DFT results

Al₂InGaPSb₃ (Amm2) was studied in SCAN+rVV10, where its mean atomic volume equals 27.9 Å³/atom. Within DFT-LDA, MoSeTe (P6₃mc) is found to have a ΔH_f of -0.24 eV per atom. Within DFT (r2SCAN), intermetallic Ta₂ZnAl (I4/mmm) is found to have an average DOS within approximately ±0.2 eV of the Fermi level of 0.503 states/eV per atom, a ħω_p (directional average) of 5.625 eV, a bare in-plane plasma frequency ω_p,ab of 6.098 eV, a Drude ħω_p (c-axis component) of 4.535 eV, a bulk resistivity × MFP, directional mean of 10.88 10⁻¹⁶ Ω m² and a resistivity–mean free path product in the basal plane of 9.945 10⁻¹⁶ Ω m². Within hybrid DFT (HSE06), TaNbTi (Imma) is found to have a lowest ω_opt(Γ) (< 0 if imaginary) of -51.26 cm⁻¹. Within vdW-DF2, AuPS₂ (Pm) is found to have a ΔH_f of -0.22 eV per atom. Within DFT (PBEsol), TiSiO₄ (Cmmm) (at 10 GPa) is found to have a lowest ω_opt(Γ) (< 0 if imaginary) of 135.7 cm⁻¹, a mean κ_lat (T = 300 K) of 34.61 W/m·K and a mean phonon thermal conductivity κ_ph at room temperature, excluding phonon-isotope scattering of 35.00 W/m·K. Within DFT (PBEsol), Na₂BiInTe₄ (sodium bismuth indium telluride) (P2/m) is found to have a ΔH_f of -0.52 eV per atom. Within optB88-vdW, Al₃NP₂ (P3m1) (at 20 GPa) is found to have a mean atomic volume of 15.0 Å³/atom. Within DFT-LDA, Ga₄AlN₄As (I4̄m2) (at 5 GPa) is found to have an average DOS within approximately ±0.2 eV of the Fermi level of 0.083 states/eV per atom. Within DFT (PBEsol), intermetallic V₆CrMo₃ (Amm2) is found to have an incompressibility of 228 GPa. rutile SnO₂ (+1.2% uniaxial strain along [001]) was studied in PET-OMAD-S (machine-learned potential), where its energy relative to the unstrained structure equals 1.524 meV atom⁻¹ and its uniaxial normal stress (compression negative) equals 3.348 GPa. Within hybrid DFT (HSE06), FeRhCoSi (iron rhodium cobalt silicide) (F4̄3m) (+1% uniaxial strain along [001]) is found to have a mean atomic volume of 12.4 Å³/atom. Mg₂SnGeP₄ (I4̄) was studied in SCAN+rVV10, where its mean atomic volume equals 23.2 Å³/atom. Within vdW-DF2, Sc₃GaN (scandium gallium nitride) (Pm3̄m) is found to have a lowest ω_opt(Γ) (< 0 if imaginary) of 132.6 cm⁻¹. Y₂SeS₂ (C2/c) was studied in PET-OMat-S (machine-learned potential), where its mean atomic volume equals 27.3 Å³/atom. Within DFT-LDA, ordered LaSe₁.₅S₀.₅ (Imm2) is found to have a calculated band gap E_g of 1.13 eV. Within r2SCAN+D3(BJ), CdBiSbF₈ (Cm) (on the lattice of MgBiSbF8) is found to have an avg. NN distance r_NN of 2.100 Å and an average distance from the Cd site to its 6 nearest neighbors of 2.191 Å. Within DFT (PBEsol), ordered AlAs₀.₂₅P₀.₇₅ (P3m1) is found to have an aggregate shear-wave velocity V_S of 3.951 km/s and a Debye characteristic temperature from elastic data of 474.7 K. intermetallic Y₂NiAg (Amm2) (on the lattice of Y2PtAg) was studied in DFT (r2SCAN), where its lowest ω_opt(Γ) (< 0 if imaginary) equals 89.24 cm⁻¹. InAlPSb (Pmm2) was studied in r2SCAN+D4, where its calculated band gap E_g equals 0.65 eV. Ti5Ru (Cmmm) was studied in PET-OMat-S (machine-learned potential), where its lowest ω_opt(Γ) (< 0 if imaginary) equals 102.6 cm⁻¹. Within HSE06@PBE, Rb₂HgO₂ (rubidium mercury oxide) (I4/mmm) (-2% biaxial strain in the (110) plane) is found to have a calculated direct gap E_g,dir of 3.750 eV. Within DFT (PBEsol), BaO₂ (barium oxide) (Cmcm) is found to have a lowest ω_opt(Γ) (< 0 if imaginary) of 91.91 cm⁻¹. HfTaSi₂CGe₃ (Cm) was studied in MACE-MPA-0 (machine-learned potential), where its incompressibility equals 83 GPa.